compound & system & method & remark & result \\
\hline
vapor-phase GeH$_{2}$ insertion into a bond of SiHCl$_{3}$ producing GeH$_{2}$ClSiHCl$_{2}$ & - & transition-state theory with Eckart tunneling on ωB97M-V//ωB97X-D3(BJ) & this method missed its lab check on rates; may be far slower at low pressure & log₁₀ reaction probability per collision (100 °C, high-pressure limit) -6.4; log₁₀ reaction probability per collision (200 °C, high-pressure limit) -6.0; log₁₀ reaction probability per collision (300 °C, high-pressure limit) -5.8; log₁₀ reaction probability per collision (400 °C, high-pressure limit) -5.5 \\
gas-phase oxidative addition RhCp + HF → RhHCpF & - & transition-state theory with Eckart tunneling on ωB97M-V//ωB97X-D3(BJ) & this method missed its lab check on rates; needs a change of spin, so may be far slower; may be far slower at low pressure & log10 of the singlet-channel reaction efficiency k/k$_{coll}$ at 100 °C in the high-pressure limit -8.0; log10 of the singlet-channel reaction efficiency k/k$_{coll}$ at 200 °C in the high-pressure limit -7.1; log10 of the singlet-channel reaction efficiency k/k$_{coll}$ at 300 °C in the high-pressure limit -6.5; log10 of the singlet-channel reaction efficiency k/k$_{coll}$ at 400 °C in the high-pressure limit -6.0 \\
gas-phase reaction Sn(OH)$_{3}$Cl + H$_{2}$O → Sn(OH)$_{4}$ + HCl & - & transition-state theory with Eckart tunneling on ωB97M-V//ωB97X-D3(BJ) & this method missed its lab check on rates & log₁₀ reaction probability per collision (100 °C, high-pressure limit) -10.7; log₁₀ reaction probability per collision (200 °C, high-pressure limit) -9.6; log₁₀ reaction probability per collision (300 °C, high-pressure limit) -8.8; log₁₀ reaction probability per collision (400 °C, high-pressure limit) -8.2 \\
gas-phase Al(CH$_{3}$CH(CH$_{3}$)O)(CH$_{3}$)$_{2}$ + N$_{2}$H$_{4}$ → Al(CH$_{3}$CH(CH$_{3}$)O)(NH$_{2}$NH)(CH$_{3}$) + CH$_{4}$ & - & transition-state theory with Eckart tunneling on ωB97M-V//ωB97X-D3(BJ) & this method missed its lab check on rates & log₁₀ reaction probability per collision (100 °C, high-pressure limit) -9.3; log₁₀ reaction probability per collision (200 °C, high-pressure limit) -8.7; log₁₀ reaction probability per collision (300 °C, high-pressure limit) -8.3; log₁₀ reaction probability per collision (400 °C, high-pressure limit) -7.9 \\
gas-phase protolysis MoO2(acac)2 + H2O2 → MoO2(acac)(OOH) + Hacac & Hacac: acetylacetone (enol), acac: acetylacetonate & transition-state theory with Eckart tunneling on ωB97M-V//ωB97X-D3(BJ) & this method missed its lab check on rates & log₁₀ reaction probability per collision (100 °C, high-pressure limit) -6.0; log₁₀ reaction probability per collision (200 °C, high-pressure limit) -5.9; log₁₀ reaction probability per collision (300 °C, high-pressure limit) -5.8; log₁₀ reaction probability per collision (400 °C, high-pressure limit) -5.7 \\
the gas-phase ligand exchange SiH3N(CH3)2 + SiH(CH3)3 → SiH4 + Si(CH3)3(N(CH3)2) & - & transition-state theory with Eckart tunneling on ωB97M-V//ωB97X-D3(BJ) & not checked against measurements & log₁₀ reaction probability per collision (100 °C, high-pressure limit) -23.0; log₁₀ reaction probability per collision (200 °C, high-pressure limit) -19.5; log₁₀ reaction probability per collision (300 °C, high-pressure limit) -17.3; log₁₀ reaction probability per collision (400 °C, high-pressure limit) -15.7 \\
the gas-phase protolysis MoF5 + (CH3)2NNH2 → Mo(CH3N(CH3)NH)F4 + HF & - & transition-state theory with Eckart tunneling on ωB97M-V//ωB97X-D3(BJ) & this method missed its lab check on rates; overstated, as the saddle lies below the reactants & log₁₀ reaction probability per collision (100 °C, high-pressure limit) 0.0; log₁₀ reaction probability per collision (200 °C, high-pressure limit) -0.3; log₁₀ reaction probability per collision (300 °C, high-pressure limit) -1.2; log₁₀ reaction probability per collision (400 °C, high-pressure limit) -2.0 \\
gas-phase abstraction reaction of Si(OCH$_{3}$)$_{4}$ with CH$_{3}$ to give Si(OCH$_{2}$)(OCH$_{3}$)$_{3}$ and CH$_{4}$ & - & transition-state theory with Eckart tunneling on ωB97M-V//ωB97X-D3(BJ) & - & log₁₀ reaction probability per collision (100 °C, high-pressure limit) -9.1; log₁₀ reaction probability per collision (200 °C, high-pressure limit) -8.2; log₁₀ reaction probability per collision (300 °C, high-pressure limit) -7.5; log₁₀ reaction probability per collision (400 °C, high-pressure limit) -6.9 \\
vapor-phase oxidative addition (OA) step RuH$_{2}$(PF$_{3}$)$_{3}$ + SiH$_{2}$Cl$_{2}$ → RuH$_{2}$(SiH$_{2}$Cl)Cl(PF$_{3}$)$_{3}$ & - & transition-state theory with Eckart tunneling on ωB97M-V//ωB97X-D3(BJ) & this method missed its lab check on rates; overstated, as the saddle lies below the reactants; may be far slower at low pressure & log₁₀ reaction probability per collision (100 °C, high-pressure limit) -3.3; log₁₀ reaction probability per collision (200 °C, high-pressure limit) -4.1; log₁₀ reaction probability per collision (300 °C, high-pressure limit) -4.6; log₁₀ reaction probability per collision (400 °C, high-pressure limit) -5.0 \\
gas-phase reaction Ta(OH)F$_{4}$ + H$_{2}$O → Ta(OH)$_{2}$F$_{3}$ + HF & - & transition-state theory with Eckart tunneling on ωB97M-V//ωB97X-D3(BJ) & this method missed its lab check on rates & log₁₀ reaction probability per collision (100 °C, high-pressure limit) -6.3; log₁₀ reaction probability per collision (200 °C, high-pressure limit) -5.9; log₁₀ reaction probability per collision (300 °C, high-pressure limit) -5.6; log₁₀ reaction probability per collision (400 °C, high-pressure limit) -5.3 \\
the gas-phase abstraction Hf(CH3O)4 + NH2 → Hf(CH3O)3(HCHO) + NH3 & - & transition-state theory with Eckart tunneling on ωB97M-V//ωB97X-D3(BJ) & not checked against measurements; overstated, as the saddle lies below the reactants & log₁₀ reaction probability per collision (100 °C, high-pressure limit) -2.7; log₁₀ reaction probability per collision (200 °C, high-pressure limit) -3.1; log₁₀ reaction probability per collision (300 °C, high-pressure limit) -3.2; log₁₀ reaction probability per collision (400 °C, high-pressure limit) -3.3 \\
gas-phase abstraction reaction of Nb(CH$_{3}$)$_{3}$Cl$_{2}$ with OH to give Nb(CH$_{2}$)(CH$_{3}$)$_{2}$Cl$_{2}$ and H$_{2}$O & - & transition-state theory with Eckart tunneling on ωB97M-V//ωB97X-D3(BJ) & not checked against measurements & log₁₀ reaction probability per collision (100 °C, high-pressure limit) -3.0; log₁₀ reaction probability per collision (200 °C, high-pressure limit) -3.0; log₁₀ reaction probability per collision (300 °C, high-pressure limit) -3.0; log₁₀ reaction probability per collision (400 °C, high-pressure limit) -3.0 \\
the gas-phase protolysis SnClF + HF → SnF2 + HCl & - & transition-state theory with Eckart tunneling on ωB97M-V//ωB97X-D3(BJ) & this method missed its lab check on rates; overstated, as the saddle lies below the reactants & log₁₀ reaction probability per collision (100 °C, high-pressure limit) -3.1; log₁₀ reaction probability per collision (200 °C, high-pressure limit) -3.2; log₁₀ reaction probability per collision (300 °C, high-pressure limit) -3.3; log₁₀ reaction probability per collision (400 °C, high-pressure limit) -3.3 \\
gas-phase reaction Rh(CH$_{3}$O)$_{2}$F$_{4}$ + CH$_{3}$OH → Rh(CH$_{3}$O)$_{3}$F$_{3}$ + HF & - & transition-state theory with Eckart tunneling on ωB97M-V//ωB97X-D3(BJ) & this method missed its lab check on rates & log₁₀ reaction probability per collision (100 °C, high-pressure limit) -8.5; log₁₀ reaction probability per collision (200 °C, high-pressure limit) -7.7; log₁₀ reaction probability per collision (300 °C, high-pressure limit) -7.1; log₁₀ reaction probability per collision (400 °C, high-pressure limit) -6.7 \\
gas-phase reaction HfI$_{4}$ + HBr → HfBrI$_{3}$ + HI & - & transition-state theory with Eckart tunneling on ωB97M-V//ωB97X-D3(BJ) & this method missed its lab check on rates & log₁₀ reaction probability per collision (100 °C, high-pressure limit) -7.2; log₁₀ reaction probability per collision (200 °C, high-pressure limit) -6.3; log₁₀ reaction probability per collision (300 °C, high-pressure limit) -5.6; log₁₀ reaction probability per collision (400 °C, high-pressure limit) -5.2 \\
gas-phase reaction Ta(CH$_{3}$)$_{3}$Cl$_{2}$ + N$_{2}$H$_{4}$ → Ta(NH$_{2}$NH)(CH$_{3}$)$_{3}$Cl + HCl & - & transition-state theory with Eckart tunneling on ωB97M-V//ωB97X-D3(BJ) & this method missed its lab check on rates; one step's saddle wasn't found in DFT & log₁₀ reaction probability per collision (100 °C, high-pressure limit) -5.7; log₁₀ reaction probability per collision (200 °C, high-pressure limit) -5.6; log₁₀ reaction probability per collision (300 °C, high-pressure limit) -5.6; log₁₀ reaction probability per collision (400 °C, high-pressure limit) -5.5 \\